Compound & Case & Functional & Remark & Result \\
\hline
AlAs (F-43m) at a substitutional C doping level of 6.8×10²⁰ cm⁻³ (Al-site dopant fraction x = 3.12%) & periodic array of neutral dopants, at the undoped r2SCAN lattice, site symmetry -43m & DFT-r2SCAN & not checked against measurements & mean radius R$_1$ of the first coordination shell of C 2.181 Å; off-centre displacement of carbon 0.00 Å; supercell magnetic moment per dopant atom 0.84 μ_B; average distance from the original host atom to its nearest neighbors before substitution 2.459 Å \\
AlP:C (F-43m, [C] = 1.5×10²¹ cm⁻³, 6.25% of the P sublattice) & periodic array of neutral dopants, at the undoped r2SCAN lattice, site symmetry -43m & DFT-r2SCAN & not checked against measurements & mean radius R$_1$ of the first coordination shell of C 2.015 Å; off-centre displacement of carbon 0.00 Å; average distance from the original host atom to its nearest neighbors before substitution 2.372 Å \\